{"formula": "tetragonal perovskite barium titanate", "xc": "DFT (r2SCAN)", "mh* (ab plane) [m₀]": 1.1}
{"formula": "rhombohedral Cl6 Li2 Mn1 Zn1", "sg": "R3, rhombohedral", "xc": "r2SCAN+U", "mh* (ab plane) [m₀]": 8.7, "hole mass parallel to the c-axis [m₀]": 46}
{"formula": "orthorhombic KMgPO4·H2O", "sg": "Pmn21, orthorhombic", "xc": "DFT (r2SCAN)", "hole mass parallel to the c-axis [m₀]": 14, "hole mass along the a-axis [m₀]": 19, "hole mass along the b-axis [m₀]": 25}
{"formula": "tetragonal At1 Cd2 Sb1", "sg": "I-42d, tetragonal", "xc": "r2SCAN+rVV10", "mh* (ab plane) [m₀]": 0.55, "hole mass parallel to the c-axis [m₀]": 0.86}